Simulation summary

Compound & Symmetry & System & Functional & Density of states within about 0.2 eV of the Fermi level [states/eV per atom] \\
\hline
Ra$_2$Sn(111) slab & #225 & 4.9 Å film & DFT (PBEsol) & 0.919 \\